First-principles data

compound & symmetry & case & theory & remark & result \\
\hline
Sc₉Te₂(021) & Cmc2₁, #36 & terminated by 2 Sc, with 2 Sc beneath & r²SCAN & - & work function 3.23 eV \\
Cs₂Li₂GeO₄(010) & P-1, #2 & CsO-terminated, with Li beneath, from the bulk band edges & r²SCAN & - & ionization energy 3.40 eV \\
Pr₂Ni₂Sn(101) & Immm, #71 & terminated by a half-occupied layer of Sn, with Pr beneath & r²SCAN & - & surface energy 1.25 J/m2 \\
marcasite-type ruthenium diphosphide & - & Vac_{P}, at the chemical potential limit most favorable to the defect & r2SCAN with HSE06 band edges & - & formation energy with Fermi level at valence band top (charge -1) 3.80 eV; formation energy with Fermi level at valence band top (charge -2) 4.96 eV; formation energy with Fermi level at valence band top (charge -3) 6.25 eV \\
orthorhombic germanium disulfide & Fdd2, #43 & Sᵢ, at the chemical potential limit most favorable to the defect & r2SCAN+rVV10 with HSE06 band edges & further charges may be stable; From another starting structure this defect rearranged the whole cell, so a lower form exists, its energies are upper limits, and its levels may be wrong & formation energy with Fermi level in mid gap 0.98 eV \\
Zr4CO & P2/m & (001) surface, ending in Zr over Zr and C & r²SCAN & - & work function 3.49 eV \\
CaMg₃(CO₃)₄ & R32, #155 & Cl_{O}, 9e site (0.86, 0, 0.5) & r2SCAN with HSE06 band edges & - & emission width at 300 K (hole capture at charge 0) 1.10 eV \\
C₁₅H₁₆AgN₃O₃S(010) & P-1, #2 & terminated by H (out of 3 H), with H, a half-occupied layer of C, C, 2 H, H, C, 2 H (out of 3 H) and C beneath & r2SCAN+rVV10 & - & tensile surface stress averaged over directions 0.0 N/m \\
AgGaSiSe₄ & I-4, #82 & Ga_{Si}, at the chemical potential limit most favorable to the defect & r2SCAN+rVV10 with HSE06 band edges & further charges may be stable & formation energy with Fermi level in mid gap -0.17 eV \\
orthorhombic barium disilicide & - & P_{Si}, Wyckoff position 4c at (0.2, 0.25, 0.47), growth conditions giving the defect its lowest formation energy & r2SCAN with HSE06 band edges & further charges may be stable & formation energy with Fermi level in mid gap 0.60 eV \\
ErCuS₂ & Pnma, #62 & Zr_{Er}, at the chemical potential limit most favorable to the defect & r2SCAN with HSE06 band edges & further charges may be stable & formation energy with Fermi level in mid gap 0.47 eV \\
La2WO6 & Pmn21 & interstitial H & r2SCAN with HSE06 band edges & - & unpaired electrons (charge +1) 0.00; unpaired electrons (charge 0) 1; unpaired electrons (charge -1) 0.00 \\